DFT results

m-Hf$_{0.5}$Zr$_{0.5}$O$_2$ ($\bar{1}$11) slab in vacuum (P21/c, 6 cation layers), Hf and Zr in alternate planes, bare, doped with 1 N for O and 1 F for O per 44 Å² cell, dopants in the second cation layer | r2SCAN+rVV10 (remark: not checked against measurements) | average number of cations coordinated to F: 3 | mean F bond distance: 2.200 angstrom | average q$_{Bader}$(F): -0.79 e | average number of cations coordinated to N: 4 | mean N bond distance: 2.140 angstrom | average q$_{Bader}$(N): -1.68 e